Computed values

According to DFT-r2SCAN, the (11-2) facet of Mg2TeO5 (space group C2/c) has a surface energy γ of 1.20 J m-2. At the DFT-r2SCAN level, the (100) facet of Ga2TeSe2 (space group I41md) shows a surface energy γ of 0.49 J m-2. At the DFT-r2SCAN level, the (110) surface of ThAl4C4 (space group I4/m) shows a surface energy γ of 1.76 J m-2. At the DFT-r2SCAN level, the (331) facet of Sr2Ta2O7 (space group Fd-3m) (remark: may be polar) shows a surface energy γ of 1.46 J m-2. According to DFT-r2SCAN, the (211) facet of Ta4GaSi (space group P4/mcc) has a surface energy γ of 2.65 J m-2. At the DFT-r2SCAN level, the (112) facet of HfPdCu (space group I4mm) shows a surface energy γ of 1.96 J m-2. At the DFT-r2SCAN level, the (211) facet of DyCu4Zn2 (space group I4/mmm) shows a surface energy γ of 1.47 J m-2. According to DFT-r2SCAN, the (211) facet of LiGeBO4 (space group I-4) (remark: may be polar) has a surface energy γ of 1.51 J m-2. According to DFT-r2SCAN, the (001) surface of Sc3AgS (space group Pnma) has a surface energy γ of 1.28 J m-2. According to r2SCAN+rVV10, the (102) surface of CuZn2GaTe4 (space group I-42m) has a surface energy γ of 0.49 J m-2. According to DFT-PBEsol, the (130) facet of Hf3AlO (space group Cmcm) has a surface energy γ of 1.76 J m-2. At the DFT-r2SCAN level, the (001) facet of MoPd7 (space group C2/m) shows a surface energy γ of 1.79 J m-2.